DFT results

W4C3 in R-3m | HSE | elastic constant C33: 570.3 GPa | elastic constant C44: 145.4 GPa | Poisson's ratio (Hill average): 0.309 | longitudinal speed of sound in a polycrystal: 5.708 km/s | transverse speed of sound in a polycrystal: 2.999 km/s | elastic Debye temperature: 446.1 K
Pt8Cu in I4/mmm | GGA-PBEsol | elastic constant C33: 355.2 GPa | elastic constant C44: 106.8 GPa | Poisson's ratio (Hill average): 0.359 | longitudinal speed of sound in a polycrystal: 4.371 km/s | transverse speed of sound in a polycrystal: 2.048 km/s | elastic Debye temperature: 280.4 K
Rb2TiClBr5 in I4mm | GGA-PBEsol | elastic constant C33: 19.04 GPa | elastic constant C44: 8.90 GPa | median energy of the optical transitions: 5.218 eV | Poisson's ratio (Hill average): 0.282 | longitudinal speed of sound in a polycrystal: 2.369 km/s | transverse speed of sound in a polycrystal: 1.305 km/s
Na2Cu2CaBi2 in R-3m | GGA-PBEsol | elastic constant C33: 39.44 GPa | elastic constant C44: 19.46 GPa | Poisson's ratio (Hill average): 0.235 | longitudinal speed of sound in a polycrystal: 3.277 km/s | transverse speed of sound in a polycrystal: 1.930 km/s | elastic Debye temperature: 219.9 K
BaRh3Cd2 in P6/mmm | GGA-PBEsol | elastic constant C33: 232.0 GPa | elastic constant C44: 51.38 GPa | Poisson's ratio (Hill average): 0.312 | longitudinal speed of sound in a polycrystal: 4.304 km/s | transverse speed of sound in a polycrystal: 2.248 km/s | elastic Debye temperature: 276.4 K
Ag2InGaTe4 in I-42m | r²SCAN | elastic constant C33: 58.95 GPa | elastic constant C44: 21.26 GPa | Poisson's ratio (Hill average): 0.342 | longitudinal speed of sound in a polycrystal: 3.341 km/s | transverse speed of sound in a polycrystal: 1.639 km/s | elastic Debye temperature: 172.1 K
ScPt6Ga in P4/mmm | HSE | elastic constant C33: 316.0 GPa | elastic constant C44: 96.29 GPa | Poisson's ratio (Hill average): 0.340 | longitudinal speed of sound in a polycrystal: 4.390 km/s | transverse speed of sound in a polycrystal: 2.159 km/s | elastic Debye temperature: 291.1 K
W2Mn4GeSi in P4/mmm | HSE | elastic constant C33: 534.5 GPa | elastic constant C44: 106.1 GPa | Poisson's ratio (Hill average): 0.286 | longitudinal speed of sound in a polycrystal: 6.340 km/s | transverse speed of sound in a polycrystal: 3.469 km/s | elastic Debye temperature: 501.0 K
Ba2ZrPbO6 in P4/mmm | SCAN | elastic constant C33: 275.3 GPa | elastic constant C44: 77.72 GPa | Poisson's ratio (Hill average): 0.253 | longitudinal speed of sound in a polycrystal: 5.987 km/s | transverse speed of sound in a polycrystal: 3.443 km/s | elastic Debye temperature: 459.2 K
PoAsBr in P3m1 | rev-vdW-DF2 | elastic constant C33: 49.50 GPa | elastic constant C44: 22.21 GPa | Poisson's ratio (Hill average): 0.275
Ti2Au2AlIn in P-4m2 | GGA-PBEsol | elastic constant C33: 176.0 GPa | elastic constant C44: 64.03 GPa | Poisson's ratio (Hill average): 0.315 | longitudinal speed of sound in a polycrystal: 4.642 km/s | transverse speed of sound in a polycrystal: 2.412 km/s | elastic Debye temperature: 299.5 K
TiCo2Al5 in I4/mmm | HSE | elastic constant C33: 232.5 GPa | elastic constant C44: 113.7 GPa | Poisson's ratio (Hill average): 0.200 | longitudinal speed of sound in a polycrystal: 7.814 km/s | transverse speed of sound in a polycrystal: 4.787 km/s | elastic Debye temperature: 661.4 K
CsRbMgFeH6 in P3m1 | HSE | elastic constant C33: 113.0 GPa | elastic constant C44: 7.38 GPa | Poisson's ratio (Hill average): 0.248 | longitudinal speed of sound in a polycrystal: 3.568 km/s | transverse speed of sound in a polycrystal: 2.066 km/s | elastic Debye temperature: 272.0 K
ZrPt2S3Se3 in P3m1 | r2SCAN+D3(BJ) | elastic constant C33: 32.80 GPa | elastic constant C44: 20.72 GPa | Poisson's ratio (Hill average): 0.211
Ta2Co2Ag in P4/mbm | GGA-PBEsol | elastic constant C33: 327.4 GPa | elastic constant C44: 91.97 GPa | Poisson's ratio (Hill average): 0.332 | longitudinal speed of sound in a polycrystal: 4.872 km/s | transverse speed of sound in a polycrystal: 2.443 km/s | elastic Debye temperature: 335.7 K
VNi2Zn3 in P4/mmm | GGA-PBEsol | elastic constant C33: 185.6 GPa | elastic constant C44: 127.4 GPa | Poisson's ratio (Hill average): 0.337 | longitudinal speed of sound in a polycrystal: 5.456 km/s | transverse speed of sound in a polycrystal: 2.706 km/s | elastic Debye temperature: 394.6 K
Ti3Fe2Pt in P4/mmm | GGA-PBEsol | elastic constant C33: 341.9 GPa | elastic constant C44: 68.23 GPa | Poisson's ratio (Hill average): 0.327 | longitudinal speed of sound in a polycrystal: 5.830 km/s | transverse speed of sound in a polycrystal: 2.953 km/s | elastic Debye temperature: 415.9 K
Ti4VN4 in I4/m | r²SCAN | elastic constant C33: 523.0 GPa | elastic constant C44: 145.5 GPa | Poisson's ratio (Hill average): 0.234 | longitudinal speed of sound in a polycrystal: 9.310 km/s | transverse speed of sound in a polycrystal: 5.484 km/s | elastic Debye temperature: 835.1 K
HgTa2O6 in P42/mnm | GGA-PBEsol | elastic constant C33: 307.8 GPa | elastic constant C44: 44.21 GPa | Poisson's ratio (Hill average): 0.354 | longitudinal speed of sound in a polycrystal: 5.357 km/s | transverse speed of sound in a polycrystal: 2.545 km/s | elastic Debye temperature: 364.9 K
Pb4Sn2STe5 in P3m1 | GGA-PBEsol | elastic constant C33: 67.42 GPa | elastic constant C44: 45.78 GPa | Poisson's ratio (Hill average): 0.255 | longitudinal speed of sound in a polycrystal: 3.304 km/s | transverse speed of sound in a polycrystal: 1.895 km/s | elastic Debye temperature: 199.0 K
Sr2SeI2 in R-3m, constrained to the Sr2TeI2 lattice | r2SCAN+D3(BJ) | elastic constant C33: 7.20 GPa | elastic constant C44: 3.24 GPa | Poisson's ratio (Hill average): 0.172
SrMnSO6 in P312 | r²SCAN | elastic constant C33: 170.8 GPa | elastic constant C44: 50.62 GPa | largest spin moment on one atom: 2.594 μB | Poisson's ratio (Hill average): 0.286 | longitudinal speed of sound in a polycrystal: 7.164 km/s | transverse speed of sound in a polycrystal: 3.919 km/s
Sr3AsClBr2 in P4/mmm | LDA | elastic constant C33: 94.97 GPa | elastic constant C44: 13.51 GPa | Poisson's ratio (Hill average): 0.258 | longitudinal speed of sound in a polycrystal: 4.151 km/s | transverse speed of sound in a polycrystal: 2.372 km/s | elastic Debye temperature: 248.0 K
CsMg4SbAs2 in P4/mmm | HSE | elastic constant C33: 37.80 GPa | elastic constant C44: 6.87 GPa | Poisson's ratio (Hill average): 0.259 | longitudinal speed of sound in a polycrystal: 3.574 km/s | transverse speed of sound in a polycrystal: 2.037 km/s | elastic Debye temperature: 219.5 K
Ti2CoPtSi2 in R3m | GGA-PBEsol | elastic constant C33: 229.6 GPa | elastic constant C44: 16.01 GPa | Poisson's ratio (Hill average): 0.417 | longitudinal speed of sound in a polycrystal: 5.282 km/s | transverse speed of sound in a polycrystal: 1.988 km/s | elastic Debye temperature: 268.7 K
TiNbBi in P4/nmm | HSE | elastic constant C33: 261.1 GPa | elastic constant C44: 79.31 GPa | Poisson's ratio (Hill average): 0.261 | longitudinal speed of sound in a polycrystal: 4.916 km/s | transverse speed of sound in a polycrystal: 2.794 km/s | elastic Debye temperature: 344.4 K
MgPd6In in P4/mmm | r²SCAN | elastic constant C33: 171.7 GPa | elastic constant C44: 66.40 GPa | Poisson's ratio (Hill average): 0.388 | longitudinal speed of sound in a polycrystal: 4.397 km/s | transverse speed of sound in a polycrystal: 1.883 km/s | elastic Debye temperature: 253.6 K
LiYbAu2P2 in P-3m1, constrained to the LiYbCu2P2 lattice | GGA-PBEsol | elastic constant C33: 198.8 GPa | elastic constant C44: 43.30 GPa | Poisson's ratio (Hill average): 0.405 | longitudinal speed of sound in a polycrystal: 4.294 km/s | transverse speed of sound in a polycrystal: 1.714 km/s | elastic Debye temperature: 238.4 K
La3Ni2 in I4/mmm | GGA-PBEsol | elastic constant C33: 47.99 GPa | elastic constant C44: 8.05 GPa | Poisson's ratio (Hill average): 0.380 | longitudinal speed of sound in a polycrystal: 2.798 km/s | transverse speed of sound in a polycrystal: 1.230 km/s | elastic Debye temperature: 142.9 K
CaCdO2 in P4/mmm | r²SCAN | elastic constant C33: 235.9 GPa | elastic constant C44: 65.74 GPa | Poisson's ratio (Hill average): 0.274 | longitudinal speed of sound in a polycrystal: 6.273 km/s | transverse speed of sound in a polycrystal: 3.501 km/s | elastic Debye temperature: 487.5 K
BiSeBr in P63mc | r2SCAN+D3(BJ) | elastic constant C33: 24.91 GPa | elastic constant C44: 8.62 GPa | Poisson's ratio (Hill average): 0.269
ScRuIn5 in P4/mmm | HSE | elastic constant C33: 122.3 GPa | elastic constant C44: 44.14 GPa | Poisson's ratio (Hill average): 0.293 | longitudinal speed of sound in a polycrystal: 4.175 km/s | transverse speed of sound in a polycrystal: 2.260 km/s | elastic Debye temperature: 268.7 K